DFT results

Compound & Case & Functional & Remark & Result \\
\hline
bare Cu(111) slab & C atom (bonded to 3 H and Si; one of 3 alike) of intact adsorbed SiHMe3, coverage 1.14 per nm² & r2SCAN+rVV10 & - & internuclear distance of the carbon-hydrogen bond 1.09 Å; internuclear distance of the carbon-silicon bond 1.86 Å; height relative to the topmost heavy atom of the surface before adsorption 4.1 Å \\
non-crystalline SiO$_{2}$ carrying 4.1 OH per nm² of surface & C atom (in C3H6O; bonded to 3 H and C; C-C 1.52 Å) of reacted acetone (inserted into a surface Si-O bond), coverage 0.69 per nm² & r2SCAN+rVV10 & one small patch, and a learned potential made the glass; the surface is metastable, as it has a lower form; other products may be lower & internuclear distance of the carbon-hydrogen bond 1.09 Å; height relative to the topmost heavy atom of the surface before adsorption -0.6 Å \\